LiPb2F5 (space group Cmc21) was studied in r2SCAN+rVV10, where its net magnetic moment equals 0.0 μB per atom.